{"compound": "BaO₄Sn₃", "space_group": "P6̄2c, hexagonal", "system": "(101̄2) surface plane", "method": "r2SCAN+rVV10", "surface energy [J/m²]": 0.81}
{"compound": "Al₂BaZn₃", "space_group": "Cmcm, orthorhombic", "system": "(100) surface plane", "method": "r2SCAN+rVV10", "surface energy [J/m²]": 0.96}